Computed values

K8CmO6 (R-3) was studied in r²SCAN, where its energy above hull equals 71 meV/atom, its cohesive energy equals 3.39 eV/atom, its density equals 3.89 g/cm³, its net moment equals 6 μB per formula unit and its formation energy with spin-orbit coupling equals -1.558 eV/atom. Within r²SCAN, La2Pd3AlGe4 (P-4m2) is found to have a formation energy of -0.84 eV/atom.